Simulation summary

cubic Na2ZnHgH6 in Fm-3m by r2SCAN (remark: doubtful: the cell and its end members may not have kept one structure) => alloy formation enthalpy from the Pm-3m parent compounds NaZnH3 and NaHgH3 15.26 meV atom⁻¹